compound & symmetry & system & method & remark & result \\
\hline
W (wolfram) & Im3̄m & Li replacing W at the peak of the γ-surface path for a 1/2[11̄1] displacement on (110) & PBEsol on r2SCAN geometries & not checked against measurements; the reference site may not be converged & ΔE_seg (site adjacent to the fault plane, nearest position, negative = segregation favored) -0.482 eV \\
ZnSe (zinc monoselenide) & F4̄3m & Zn-site Ag at the (111) ISF, in the q = -1 charge state & PBEsol on r2SCAN geometries & not checked against measurements & dopant segregation energy at the site closest to the fault plane, taken from the side of the polar fault with the lower dopant energy, negative values meaning segregation is favored 0.003 eV; minimum segregation energy over sites near the planar fault, for the side of the polar fault on which the defect has the lower energy, negative if bound to the fault -0.005 eV \\